Relaxed structures from a DFT study of these cases, among others:
- the reaction HCl(g) → HCl(surface, split or whole) on β-Si3N4(0001) with 6.0 OH and 6.0 NH per nm², after adsorbing 0.7 HCl per nm²
- the removal of one surface atom as NH3(g) on β-Si3N4(0001) with 6.0 OH and 6.0 NH per nm², after adsorbing 0.7 HCl per nm²
- the reaction HCl(g) → HCl(surface, split or whole) on β-Si3N4(0001) with 6.0 OH and 6.0 NH per nm², after adsorbing 1.3 HCl per nm²
- the removal of one surface atom as NH3(g) on β-Si3N4(0001) with 6.0 OH and 6.0 NH per nm², after adsorbing 1.3 HCl per nm²
- the reaction HCl(g) → HCl(surface, split or whole) on β-Si3N4(0001) with 6.0 OH and 6.0 NH per nm², after adsorbing 2.7 HCl per nm²
- the removal of one surface atom as SiCl4(g) on β-Si3N4(0001) with 6.0 OH and 6.0 NH per nm², after adsorbing 2.7 HCl per nm²
- the removal of one surface atom as NH3(g) on β-Si3N4(0001) with 6.0 OH and 6.0 NH per nm², after adsorbing 2.7 HCl per nm²
- the reaction HCl(g) → HCl(surface, split or whole) on β-Si3N4(0001) with 6.0 OH and 6.0 NH per nm², after adsorbing 4.0 HCl per nm²

They can include metastable forms and reference structures, such as a clean host or a free molecule. Learned potentials proposed many of the starting structures, and made any amorphous part.

The starting surface (H36N60O9Si45), relaxed in r2SCAN+rVV10 with the first 60 atoms held:
150
Lattice="13.1581 0 0 -6.5791 11.3953 0 0 0 28" pbc="T T F"
H 10.907 0.976 2
H 6.859 1.361 2
H 1.971 1.461 2
H 4.328 4.775 2
H 0.28 5.159 2
H 8.55 5.26 2
H -2.251 8.573 2
H 6.859 8.958 2
H 1.971 9.058 2
H 4.546 1.866 2.36
H -0.657 2.727 2.36
H 9.269 3.005 2.359
H -2.033 5.664 2.36
H 5.922 6.525 2.36
H 2.689 6.803 2.359
H 4.546 9.463 2.36
H -0.657 10.323 2.36
H -3.89 10.602 2.359
N 8.772 0 3.197
Si 10.487 0.212 3.197
Si 7.731 1.379 3.197
Si 1.52 2.207 3.197
N -0.203 2.392 3.197
N 4.609 2.426 3.197
N 8.752 2.779 3.197
N 2.193 3.798 3.197
Si 3.908 4.011 3.197
Si 1.152 5.177 3.197
Si 8.099 6.006 3.197
N -1.97 6.225 3.197
N 6.376 6.191 3.197
N 2.173 6.577 3.197
N -4.386 7.597 3.197
Si -2.672 7.809 3.197
Si 7.731 8.975 3.197
Si 1.52 9.804 3.197
N -0.203 9.989 3.197
N 4.609 10.023 3.197
N -4.406 10.375 3.197
N 4.386 0 4.649
N 10.985 1.02 4.649
N 1.97 1.372 4.649
N 6.783 1.406 4.649
Si 5.059 1.591 4.649
Si -1.152 2.42 4.649
Si 9.251 3.586 4.649
N -2.193 3.799 4.649
N 4.406 4.818 4.649
N 0.203 5.205 4.649
N 8.549 5.171 4.649
Si -1.52 5.389 4.649
Si 5.427 6.218 4.649
Si 2.672 7.384 4.649
N 4.386 7.597 4.649
N -2.173 8.617 4.649
N 1.97 8.969 4.649
N 6.782 9.003 4.649
Si 5.059 9.188 4.649
Si -1.152 10.017 4.649
Si -3.908 11.183 4.649
N 8.772 0 6.119
Si 10.492 0.199 6.098
Si 7.74 1.391 6.098
Si 1.505 2.209 6.098
N -0.221 2.397 6.1
N 4.613 2.408 6.1
N 8.766 2.791 6.1
N 2.193 3.799 6.119
Si 3.914 3.997 6.098
Si 1.161 5.189 6.098
Si 8.084 6.008 6.098
N -1.966 6.207 6.1
N 6.358 6.196 6.1
N 2.187 6.59 6.1
N -4.386 7.597 6.119
Si -2.666 7.795 6.098
Si 7.74 8.987 6.098
Si 1.505 9.806 6.098
N -0.221 9.994 6.1
N 4.613 10.005 6.1
N -4.393 10.388 6.1
N 10.995 0.995 7.549
N 1.943 1.376 7.548
N 6.799 1.429 7.549
N 4.417 4.793 7.549
N 0.22 5.226 7.549
N 8.521 5.174 7.549
N -2.163 8.591 7.549
N 1.943 8.973 7.549
N 6.799 9.025 7.549
Si 5.078 1.587 7.564
Si -1.164 2.405 7.564
Si 9.244 3.604 7.564
Si -1.5 5.386 7.564
Si 5.414 6.204 7.564
Si 2.664 7.403 7.564
Si 5.079 9.185 7.564
Si -1.164 10.002 7.564
Si -3.915 11.201 7.564
N 4.386 0 7.663
N -2.193 3.799 7.663
N 4.386 7.597 7.663
Si 10.469 0.223 9.016
Si 7.731 1.359 9.016
Si 1.538 2.217 9.016
N -0.166 2.416 8.969
N 4.567 2.444 8.97
N 8.758 2.733 8.97
Si 3.891 4.021 9.016
Si 1.152 5.157 9.016
Si 8.116 6.016 9.016
N -2.011 6.244 8.969
N 6.412 6.218 8.969
N 2.177 6.532 8.969
Si -2.689 7.819 9.016
Si 7.73 8.955 9.016
Si 1.537 9.814 9.016
N -0.167 10.015 8.97
N 4.57 10.043 8.97
N -4.404 10.331 8.97
N 8.772 0 9.14
N 2.193 3.798 9.141
N -4.386 7.597 9.141
H 4.104 1.824 9.634
H 9.526 2.642 9.634
H -0.473 3.124 9.636
H -2.471 5.624 9.635
H 2.945 6.442 9.635
H 6.107 6.928 9.634
H 4.108 9.423 9.635
H -3.635 10.241 9.635
H -0.472 10.726 9.634
H 1.869 0.442 10.257
O 10.92 1.092 10.321
O 6.75 1.316 10.319
O 2.064 1.391 10.32
H 11.84 1.393 10.264
H 6.026 1.958 10.254
H 8.449 4.239 10.252
O 4.344 4.89 10.32
O 0.174 5.113 10.322
H 5.263 5.197 10.254
O 8.642 5.187 10.32
H -0.546 5.759 10.266
H 1.867 8.041 10.261
O -2.236 8.689 10.32
O 6.751 8.913 10.32
H -1.317 8.995 10.255
O 2.064 8.989 10.321
H 6.027 9.556 10.256

The surface at one coverage (ClH37N60O9Si45), relaxed in r2SCAN+rVV10 with the first 60 atoms held:
152
Lattice="13.1581 0 0 -6.5791 11.3953 0 0 0 28" pbc="T T F"
H 10.907 0.976 2
H 6.859 1.361 2
H 1.971 1.461 2
H 4.328 4.775 2
H 0.28 5.159 2
H 8.55 5.26 2
H -2.251 8.573 2
H 6.859 8.958 2
H 1.971 9.058 2
H 4.546 1.866 2.36
H -0.657 2.727 2.36
H 9.269 3.005 2.359
H -2.033 5.664 2.36
H 5.922 6.525 2.36
H 2.689 6.803 2.359
H 4.546 9.463 2.36
H -0.657 10.323 2.36
H -3.89 10.602 2.359
N 8.772 0 3.197
Si 10.487 0.212 3.197
Si 7.731 1.379 3.197
Si 1.52 2.207 3.197
N -0.203 2.392 3.197
N 4.609 2.426 3.197
N 8.752 2.779 3.197
N 2.193 3.798 3.197
Si 3.908 4.011 3.197
Si 1.152 5.177 3.197
Si 8.099 6.006 3.197
N -1.97 6.225 3.197
N 6.376 6.191 3.197
N 2.173 6.577 3.197
N -4.386 7.597 3.197
Si -2.672 7.809 3.197
Si 7.731 8.975 3.197
Si 1.52 9.804 3.197
N -0.203 9.989 3.197
N 4.609 10.023 3.197
N -4.406 10.375 3.197
N 4.386 0 4.649
N 10.985 1.02 4.649
N 1.97 1.372 4.649
N 6.783 1.406 4.649
Si 5.059 1.591 4.649
Si -1.152 2.42 4.649
Si 9.251 3.586 4.649
N -2.193 3.799 4.649
N 4.406 4.818 4.649
N 0.203 5.205 4.649
N 8.549 5.171 4.649
Si -1.52 5.389 4.649
Si 5.427 6.218 4.649
Si 2.672 7.384 4.649
N 4.386 7.597 4.649
N -2.173 8.617 4.649
N 1.97 8.969 4.649
N 6.782 9.003 4.649
Si 5.059 9.188 4.649
Si -1.152 10.017 4.649
Si -3.908 11.183 4.649
N 8.772 -0.001 6.117
Si 10.495 0.195 6.101
Si 7.746 1.39 6.097
Si 1.502 2.211 6.092
N -0.221 2.392 6.104
N 4.605 2.411 6.11
N 8.76 2.793 6.103
N 2.189 3.799 6.109
Si 3.902 4.009 6.095
Si 1.156 5.191 6.095
Si 8.095 6.011 6.1
N -1.962 6.21 6.098
N 6.364 6.187 6.1
N 2.189 6.585 6.098
N -4.383 7.603 6.105
Si -2.666 7.796 6.097
Si 7.738 8.985 6.098
Si 1.507 9.804 6.099
N -0.221 10 6.101
N 4.61 10.001 6.1
N -4.394 10.389 6.098
N 10.998 0.989 7.549
N 1.972 1.385 7.542
Si 5.093 1.551 7.523
N 4.402 4.805 7.546
N 0.213 5.223 7.541
N 8.571 5.199 7.539
N -2.158 8.593 7.545
N 1.943 8.962 7.545
N 6.799 9.024 7.544
N 6.793 1.408 7.554
Si -1.175 2.401 7.568
Si 9.238 3.61 7.572
Si -1.51 5.385 7.565
Si 5.439 6.205 7.575
Si 2.674 7.397 7.562
Si 5.081 9.18 7.568
Si -1.157 9.992 7.569
Si -3.924 11.189 7.565
N -2.192 3.796 7.663
N 4.392 7.589 7.664
N -2.198 11.393 7.678
N 8.721 2.725 8.935
N 6.451 6.172 8.942
Si 10.477 0.223 9.023
Si 7.753 1.343 9.021
Si 1.522 2.209 8.999
N -0.171 2.392 8.974
N 4.599 2.466 9.04
Si 3.847 4.126 9.023
Si 1.137 5.152 9.002
Si 8.141 6.008 9.024
N -1.996 6.248 8.977
N 2.178 6.513 8.958
Si -2.686 7.821 9.015
Si 7.722 8.94 9.018
Si 1.546 9.803 9.013
N -0.158 10.01 8.969
N 4.577 10.042 8.966
N -4.414 10.333 8.97
N 2.183 3.785 9.088
N -4.374 7.606 9.103
N 2.204 11.376 9.113
H 3.988 1.855 9.606
H 5.46 2.488 9.618
H -2.458 5.631 9.648
H -3.643 10.229 9.63
H -0.492 3.074 9.661
H 2.896 6.502 9.681
H 4.153 9.423 9.655
H -0.476 10.69 9.659
H 9.215 2.983 9.782
H 6.004 6.523 9.782
H 1.945 0.457 10.253
O 6.712 1.295 10.273
O 2.138 1.409 10.285
O 4.291 4.948 10.326
O 0.185 5.089 10.322
O 8.734 5.21 10.305
H -0.547 5.724 10.277
H 1.806 8.061 10.338
O -2.246 8.697 10.32
O 6.777 8.917 10.341
H -1.318 8.97 10.296
O 2.062 8.992 10.331
H 6.064 9.57 10.308
O 10.912 1.049 10.354
H 11.838 1.324 10.351
H 5.06 4.629 10.883
H 8.084 4.71 10.861
H 6.771 2.015 10.967
Cl 6.561 3.771 11.82

The surface at one coverage (Cl2H38N60O9Si45), relaxed in r2SCAN+rVV10 with the first 60 atoms held:
154
Lattice="13.1581 0 0 -6.5791 11.3953 0 0 0 28" pbc="T T F"
H 10.907 0.976 2
H 6.859 1.361 2
H 1.971 1.461 2
H 4.328 4.775 2
H 0.28 5.159 2
H 8.55 5.26 2
H -2.251 8.573 2
H 6.859 8.958 2
H 1.971 9.058 2
H 4.546 1.866 2.36
H -0.657 2.727 2.36
H 9.269 3.005 2.359
H -2.033 5.664 2.36
H 5.922 6.525 2.36
H 2.689 6.803 2.359
H 4.546 9.463 2.36
H -0.657 10.323 2.36
H -3.89 10.602 2.359
N 8.772 0 3.197
Si 10.487 0.212 3.197
Si 7.731 1.379 3.197
Si 1.52 2.207 3.197
N -0.203 2.392 3.197
N 4.609 2.426 3.197
N 8.752 2.779 3.197
N 2.193 3.798 3.197
Si 3.908 4.011 3.197
Si 1.152 5.177 3.197
Si 8.099 6.006 3.197
N -1.97 6.225 3.197
N 6.376 6.191 3.197
N 2.173 6.577 3.197
N -4.386 7.597 3.197
Si -2.672 7.809 3.197
Si 7.731 8.975 3.197
Si 1.52 9.804 3.197
N -0.203 9.989 3.197
N 4.609 10.023 3.197
N -4.406 10.375 3.197
N 4.386 0 4.649
N 10.985 1.02 4.649
N 1.97 1.372 4.649
N 6.783 1.406 4.649
Si 5.059 1.591 4.649
Si -1.152 2.42 4.649
Si 9.251 3.586 4.649
N -2.193 3.799 4.649
N 4.406 4.818 4.649
N 0.203 5.205 4.649
N 8.549 5.171 4.649
Si -1.52 5.389 4.649
Si 5.427 6.218 4.649
Si 2.672 7.384 4.649
N 4.386 7.597 4.649
N -2.173 8.617 4.649
N 1.97 8.969 4.649
N 6.782 9.003 4.649
Si 5.059 9.188 4.649
Si -1.152 10.017 4.649
Si -3.908 11.183 4.649
Si 10.486 0.202 6.097
Si 7.733 1.383 6.097
Si 1.511 2.21 6.102
N -0.219 2.392 6.101
N 4.613 2.41 6.097
N 8.756 2.789 6.099
N 2.191 3.804 6.114
Si 3.914 3.997 6.098
Si 1.168 5.195 6.098
Si 8.089 6.007 6.099
N -1.972 6.209 6.103
N 6.364 6.186 6.1
N 2.186 6.594 6.099
N -4.38 7.596 6.111
Si -2.669 7.803 6.093
Si 7.739 8.983 6.096
Si 1.503 9.804 6.1
N -0.223 9.99 6.1
N 4.62 10.014 6.101
N -4.395 10.385 6.103
N 2.19 11.392 6.111
N 1.973 1.395 7.547
N 6.787 1.393 7.539
N 4.417 4.794 7.545
Si -1.486 5.34 7.51
N -2.148 8.587 7.549
N 6.799 8.975 7.538
N 10.958 1.018 7.553
Si 5.07 1.583 7.562
Si -1.154 2.393 7.572
Si 9.24 3.586 7.566
N 10.965 3.792 7.633
N 0.221 5.249 7.561
N 8.559 5.186 7.559
Si 5.407 6.208 7.556
Si 2.672 7.411 7.563
N 1.934 8.97 7.551
Si 5.087 9.192 7.567
Si -1.161 10.018 7.566
Si -3.93 11.203 7.574
N 4.389 7.605 7.651
N -2.203 11.393 7.661
N -0.148 2.403 8.944
N 8.738 2.717 8.937
N 4.582 10.079 8.937
N -4.436 10.305 8.939
Si 10.437 0.212 8.989
Si 7.719 1.363 9.012
Si 1.539 2.209 9.025
N 4.571 2.448 8.965
Si 3.892 4.021 9.014
Si 1.177 5.166 9.026
Si 8.088 6.009 9.003
N -1.984 6.225 9.021
N 6.399 6.216 8.966
N 2.197 6.534 8.956
Si -2.729 7.896 9.01
Si 7.708 8.947 9.015
Si 1.536 9.8 9.027
N -0.177 10.005 8.98
N 2.195 3.803 9.12
N 8.775 7.577 9.101
N 2.171 11.39 9.125
H -2.55 5.569 9.585
H -1.114 6.255 9.6
H 2.95 6.479 9.64
H 6.085 6.919 9.636
H -0.47 10.729 9.637
H 4.143 1.829 9.654
H -0.615 2.776 9.776
H 9.051 3.132 9.812
H 4.457 9.498 9.76
H -4.011 10.622 9.803
H -1.289 9 10.227
O 6.761 1.319 10.33
O 2.111 1.403 10.313
H 6.065 1.991 10.309
O 4.34 4.881 10.326
O 8.615 5.129 10.273
H 5.266 5.163 10.282
O 0.224 5.41 10.327
H 1.816 8.054 10.337
O -2.171 8.604 10.348
O 6.747 8.794 10.31
O 2.035 8.996 10.348
O 10.972 0.929 10.412
H 10.896 1.916 10.715
H -0.315 4.712 10.767
H 1.459 0.925 10.874
H 6.599 9.595 10.87
H 11.838 0.507 10.971
H 8.779 5.545 11.123
Cl -1.999 3.628 11.331
Cl 6.519 11.332 11.893

The surface at one coverage (Cl2H38N60O9Si45), relaxed in r2SCAN+rVV10 with the first 60 atoms held:
154
Lattice="13.1581 0 0 -6.5791 11.3953 0 0 0 28" pbc="T T F"
H 10.907 0.976 2
H 6.859 1.361 2
H 1.971 1.461 2
H 4.328 4.775 2
H 0.28 5.159 2
H 8.55 5.26 2
H -2.251 8.573 2
H 6.859 8.958 2
H 1.971 9.058 2
H 4.546 1.866 2.36
H -0.657 2.727 2.36
H 9.269 3.005 2.359
H -2.033 5.664 2.36
H 5.922 6.525 2.36
H 2.689 6.803 2.359
H 4.546 9.463 2.36
H -0.657 10.323 2.36
H -3.89 10.602 2.359
N 8.772 0 3.197
Si 10.487 0.212 3.197
Si 7.731 1.379 3.197
Si 1.52 2.207 3.197
N -0.203 2.392 3.197
N 4.609 2.426 3.197
N 8.752 2.779 3.197
N 2.193 3.798 3.197
Si 3.908 4.011 3.197
Si 1.152 5.177 3.197
Si 8.099 6.006 3.197
N -1.97 6.225 3.197
N 6.376 6.191 3.197
N 2.173 6.577 3.197
N -4.386 7.597 3.197
Si -2.672 7.809 3.197
Si 7.731 8.975 3.197
Si 1.52 9.804 3.197
N -0.203 9.989 3.197
N 4.609 10.023 3.197
N -4.406 10.375 3.197
N 4.386 0 4.649
N 10.985 1.02 4.649
N 1.97 1.372 4.649
N 6.783 1.406 4.649
Si 5.059 1.591 4.649
Si -1.152 2.42 4.649
Si 9.251 3.586 4.649
N -2.193 3.799 4.649
N 4.406 4.818 4.649
N 0.203 5.205 4.649
N 8.549 5.171 4.649
Si -1.52 5.389 4.649
Si 5.427 6.218 4.649
Si 2.672 7.384 4.649
N 4.386 7.597 4.649
N -2.173 8.617 4.649
N 1.97 8.969 4.649
N 6.782 9.003 4.649
Si 5.059 9.188 4.649
Si -1.152 10.017 4.649
Si -3.908 11.183 4.649
N 8.775 0.005 6.1
Si 10.493 0.201 6.098
Si 7.744 1.389 6.091
Si 1.507 2.202 6.107
N -0.22 2.376 6.102
N 4.618 2.409 6.098
N 8.755 2.794 6.097
Si 3.918 3.999 6.114
Si 1.167 5.179 6.09
Si 8.078 6.006 6.099
N -1.983 6.21 6.095
N 6.35 6.195 6.106
N 2.188 6.585 6.104
N 8.763 7.597 6.114
Si -2.676 7.797 6.095
Si 7.735 8.985 6.099
Si 1.511 9.815 6.088
N -0.216 9.985 6.096
N 4.622 10.01 6.107
N -4.396 10.387 6.097
N 2.198 3.791 6.151
N 6.804 1.411 7.537
Si 5.09 1.568 7.545
N 0.148 5.154 7.454
N -2.175 8.588 7.546
N 1.973 8.997 7.531
Si -3.893 11.191 7.549
N 10.976 1.002 7.552
N 1.97 1.374 7.565
Si -1.178 2.407 7.558
Si 9.22 3.599 7.568
N 4.412 4.793 7.58
N 8.513 5.174 7.551
Si -1.544 5.372 7.553
Si 5.41 6.212 7.575
Si 2.67 7.412 7.557
N 6.805 9.027 7.559
Si 5.084 9.2 7.581
Si -1.156 9.979 7.56
N -2.18 11.377 7.648
N 10.932 3.784 7.662
N 4.387 7.609 7.675
H 0.493 4.49 8.142
H 1.156 6.257 8.771
N 4.585 2.411 8.945
N -0.139 2.478 8.918
Si 10.467 0.239 9.022
Si 7.719 1.348 9.01
Si 1.528 2.175 9.044
N 8.72 2.737 8.973
Si 8.13 6.015 9.022
N -1.959 6.248 8.961
N 6.419 6.234 8.976
N 2.091 6.62 8.97
Si -2.665 7.794 9.018
Si 7.747 8.943 9.016
Si 1.543 9.821 8.992
N -0.157 9.987 8.959
N 4.603 10.076 8.992
N -4.37 10.319 8.971
N 8.768 -0.001 9.112
Si 3.944 3.996 9.062
N -4.368 7.591 9.12
N 2.303 3.664 9.374
H 4.173 1.786 9.632
H 6.108 6.945 9.641
H -3.567 10.164 9.586
H 9.475 2.68 9.655
H 4.256 9.448 9.714
H -0.494 10.647 9.658
H -0.645 2.67 9.774
H 1.747 4.392 9.798
H -2.163 5.665 9.766
H 1.852 0.217 9.968
H 5.452 5.156 10.104
O 1.869 1.16 10.306
O 10.861 1.19 10.287
O 6.755 1.283 10.327
H 6.061 1.957 10.31
H 8.403 4.252 10.291
O 8.618 5.194 10.34
O -2.263 8.675 10.335
O 2.043 8.98 10.3
O 4.578 4.782 10.354
H -1.316 8.847 10.411
O 6.819 8.885 10.352
Si 2.224 7.377 10.494
H 6.181 9.599 10.462
H 11.518 0.92 10.953
H 4.008 6.277 11.123
O 3.663 7.189 11.192
H 0.865 0.957 11.496
Cl 0.699 6.634 11.648
Cl -0.08 0.616 12.399

The surface at one coverage (Cl4H40N60O9Si45), relaxed in r2SCAN+rVV10 with the first 60 atoms held:
158
Lattice="13.1581 0 0 -6.5791 11.3953 0 0 0 28" pbc="T T F"
H 10.907 0.976 2
H 6.859 1.361 2
H 1.971 1.461 2
H 4.328 4.775 2
H 0.28 5.159 2
H 8.55 5.26 2
H -2.251 8.573 2
H 6.859 8.958 2
H 1.971 9.058 2
H 4.546 1.866 2.36
H -0.657 2.727 2.36
H 9.269 3.005 2.359
H -2.033 5.664 2.36
H 5.922 6.525 2.36
H 2.689 6.803 2.359
H 4.546 9.463 2.36
H -0.657 10.323 2.36
H -3.89 10.602 2.359
N 8.772 0 3.197
Si 10.487 0.212 3.197
Si 7.731 1.379 3.197
Si 1.52 2.207 3.197
N -0.203 2.392 3.197
N 4.609 2.426 3.197
N 8.752 2.779 3.197
N 2.193 3.798 3.197
Si 3.908 4.011 3.197
Si 1.152 5.177 3.197
Si 8.099 6.006 3.197
N -1.97 6.225 3.197
N 6.376 6.191 3.197
N 2.173 6.577 3.197
N -4.386 7.597 3.197
Si -2.672 7.809 3.197
Si 7.731 8.975 3.197
Si 1.52 9.804 3.197
N -0.203 9.989 3.197
N 4.609 10.023 3.197
N -4.406 10.375 3.197
N 4.386 0 4.649
N 10.985 1.02 4.649
N 1.97 1.372 4.649
N 6.783 1.406 4.649
Si 5.059 1.591 4.649
Si -1.152 2.42 4.649
Si 9.251 3.586 4.649
N -2.193 3.799 4.649
N 4.406 4.818 4.649
N 0.203 5.205 4.649
N 8.549 5.171 4.649
Si -1.52 5.389 4.649
Si 5.427 6.218 4.649
Si 2.672 7.384 4.649
N 4.386 7.597 4.649
N -2.173 8.617 4.649
N 1.97 8.969 4.649
N 6.782 9.003 4.649
Si 5.059 9.188 4.649
Si -1.152 10.017 4.649
Si -3.908 11.183 4.649
Si 10.498 0.198 6.097
Si 7.75 1.377 6.09
Si 1.505 2.206 6.1
N -0.218 2.383 6.101
N 4.623 2.419 6.099
N 8.747 2.793 6.101
Si 3.918 4.006 6.114
Si 1.153 5.185 6.095
Si 8.091 6.011 6.103
N -1.973 6.223 6.091
N 6.36 6.183 6.101
N 2.174 6.589 6.111
N -4.386 7.605 6.099
Si -2.676 7.8 6.095
Si 7.73 8.981 6.103
Si 1.519 9.812 6.086
N -0.211 9.994 6.097
N 4.612 10.003 6.105
N -4.405 10.392 6.102
N 2.204 11.389 6.088
N 2.191 3.799 6.18
N 10.964 1.015 7.538
N 6.805 1.321 7.532
Si 5.102 1.568 7.536
N 0.143 5.159 7.475
N 8.563 5.202 7.543
N 1.941 8.972 7.541
N 6.792 8.977 7.543
Si -1.205 10.011 7.504
N 2.001 1.401 7.553
Si -1.191 2.404 7.553
Si 9.218 3.609 7.573
N 4.392 4.815 7.573
Si -1.564 5.39 7.558
Si 5.44 6.214 7.582
Si 2.69 7.403 7.562
N -2.15 8.593 7.551
Si 5.085 9.19 7.578
Si -3.921 11.187 7.568
N -2.198 11.39 7.622
N 10.94 3.792 7.658
N 4.392 7.594 7.653
H 0.321 4.353 8.071
H 1.861 4.555 8.834
N 4.65 2.423 8.925
N -0.119 2.481 8.903
N 8.683 2.749 8.941
H 1.168 6.349 8.875
N 4.551 10.067 8.942
N -4.453 10.327 8.932
Si 10.482 0.247 9.024
Si 7.725 1.369 9.015
Si 1.532 2.127 9.028
Si 8.14 6.003 9.038
N 6.444 6.174 8.955
N -1.96 6.272 8.965
N 2.146 6.631 9.016
Si -2.691 7.811 9.026
Si 7.713 8.935 9.023
Si 1.616 9.831 8.992
N -0.196 10.022 9.016
N 8.772 0.004 9.066
Si 4.112 4 9.061
N -4.372 7.6 9.081
N 2.308 3.766 9.297
H -0.612 9.271 9.612
H -0.439 10.859 9.575
H 4.857 1.917 9.781
H -0.635 2.583 9.773
H 9.128 3.047 9.802
H -2.182 5.683 9.763
H 5.99 6.527 9.793
H 4.786 9.601 9.814
H -4.079 10.664 9.808
O 10.92 1.136 10.298
O 6.749 1.203 10.299
H 2.179 3.959 10.295
O 8.713 5.217 10.33
O -2.052 8.587 10.318
O 6.765 8.888 10.329
O 1.839 8.951 10.332
O 1.998 1.43 10.405
O 4.426 4.718 10.448
Si 2.277 7.401 10.545
H -2.444 9.399 10.69
H 11.612 0.768 10.906
H 1.28 0.931 10.943
H 6.707 1.987 10.931
H 8.079 4.703 10.89
H 6.711 9.693 10.904
H 5.233 4.438 10.976
H 3.452 0.494 11.105
O -2.442 11.199 11.17
Cl 4.088 7.515 11.427
Cl 0.97 6.445 11.774
Cl 0.013 0.022 11.94
Cl 6.704 3.628 11.949
H -1.988 11.36 12.004

The surface at one coverage (Cl4H40N60O9Si45), relaxed in r2SCAN+rVV10 with the first 60 atoms held:
158
Lattice="13.1581 0 0 -6.5791 11.3953 0 0 0 28" pbc="T T F"
H 10.907 0.976 2
H 6.859 1.361 2
H 1.971 1.461 2
H 4.328 4.775 2
H 0.28 5.159 2
H 8.55 5.26 2
H -2.251 8.573 2
H 6.859 8.958 2
H 1.971 9.058 2
H 4.546 1.866 2.36
H -0.657 2.727 2.36
H 9.269 3.005 2.359
H -2.033 5.664 2.36
H 5.922 6.525 2.36
H 2.689 6.803 2.359
H 4.546 9.463 2.36
H -0.657 10.323 2.36
H -3.89 10.602 2.359
N 8.772 0 3.197
Si 10.487 0.212 3.197
Si 7.731 1.379 3.197
Si 1.52 2.207 3.197
N -0.203 2.392 3.197
N 4.609 2.426 3.197
N 8.752 2.779 3.197
N 2.193 3.798 3.197
Si 3.908 4.011 3.197
Si 1.152 5.177 3.197
Si 8.099 6.006 3.197
N -1.97 6.225 3.197
N 6.376 6.191 3.197
N 2.173 6.577 3.197
N -4.386 7.597 3.197
Si -2.672 7.809 3.197
Si 7.731 8.975 3.197
Si 1.52 9.804 3.197
N -0.203 9.989 3.197
N 4.609 10.023 3.197
N -4.406 10.375 3.197
N 4.386 0 4.649
N 10.985 1.02 4.649
N 1.97 1.372 4.649
N 6.783 1.406 4.649
Si 5.059 1.591 4.649
Si -1.152 2.42 4.649
Si 9.251 3.586 4.649
N -2.193 3.799 4.649
N 4.406 4.818 4.649
N 0.203 5.205 4.649
N 8.549 5.171 4.649
Si -1.52 5.389 4.649
Si 5.427 6.218 4.649
Si 2.672 7.384 4.649
N 4.386 7.597 4.649
N -2.173 8.617 4.649
N 1.97 8.969 4.649
N 6.782 9.003 4.649
Si 5.059 9.188 4.649
Si -1.152 10.017 4.649
Si -3.908 11.183 4.649
N 8.764 0.009 6.109
Si 10.479 0.199 6.092
Si 7.728 1.397 6.098
Si 1.518 2.214 6.096
N -0.223 2.398 6.111
N 4.626 2.417 6.095
N 8.757 2.795 6.099
N 2.199 3.805 6.143
Si 3.921 3.999 6.109
Si 1.159 5.186 6.11
Si 8.083 6.006 6.096
N -1.951 6.206 6.105
N 6.361 6.197 6.096
N 2.179 6.594 6.101
N -4.377 7.583 6.112
Si -2.66 7.792 6.101
Si 7.748 8.971 6.095
Si 1.504 9.814 6.093
N -0.219 9.985 6.101
N 4.627 10.023 6.098
N -4.373 10.355 6.09
N 2.039 1.326 7.432
N 6.783 1.44 7.547
Si -1.218 2.409 7.523
Si 2.678 7.428 7.544
N 1.969 9.001 7.542
N 6.818 8.991 7.55
N 10.943 1.015 7.559
Si 5.052 1.574 7.559
Si 9.224 3.609 7.561
N 10.946 3.804 7.64
N 4.434 4.809 7.563
N 0.221 5.174 7.574
N 8.507 5.174 7.553
Si -1.496 5.383 7.57
Si 5.419 6.23 7.559
N 4.398 7.62 7.637
N -2.153 8.575 7.556
Si 5.107 9.199 7.556
Si -1.155 9.981 7.572
Si -3.894 11.158 7.559
N -2.172 11.368 7.669
H 2.017 1.853 8.292
N 2.133 6.598 8.909
N 4.591 10.079 8.931
Si 10.429 0.2 9.001
Si 7.702 1.367 9.01
N 4.527 2.433 8.958
N 8.745 2.735 8.971
Si 3.957 4.051 9.044
Si 1.161 5.222 9.041
Si 8.116 6.031 9.015
N -2.002 6.228 8.98
N 6.411 6.245 8.974
Si -2.68 7.816 9.031
Si 7.743 8.973 9.031
Si 1.54 9.802 9.008
N -0.161 9.976 8.982
N -4.439 10.359 8.965
N 8.734 0.003 9.115
N -4.375 7.597 9.128
Cl -0.154 2.329 9.275
N 2.281 3.973 9.334
H 4.022 1.834 9.616
H 9.501 2.682 9.649
H -2.459 5.603 9.643
H 6.104 6.966 9.626
H -0.477 10.688 9.641
H 4.511 9.479 9.743
H 1.982 3.11 9.773
H 2.481 6.988 9.777
H -3.912 10.59 9.802
H 5.961 1.908 10.228
H 8.407 4.242 10.238
H 5.438 5.186 10.238
O 6.735 1.325 10.323
O 8.61 5.187 10.325
H -0.523 5.863 10.318
O 6.772 8.886 10.34
H -1.287 8.95 10.263
O 2.073 8.97 10.331
O 10.806 0.973 10.402
O 4.548 4.814 10.385
O 0.263 5.299 10.421
O -2.198 8.629 10.356
H 6.608 9.73 10.802
H 2.324 9.546 11.062
H 0.694 0.457 11.547
Cl 2.473 1.41 11.456
O 6.426 11.33 11.613
H 3.179 4.722 11.722
Si 11.579 0.657 11.773
H 1.498 4.77 11.777
H 2.331 3.32 12.076
N 2.343 4.371 12.22
Cl 11.718 2.39 12.823
Cl 3.828 10.712 12.805
H 2.382 4.595 13.209
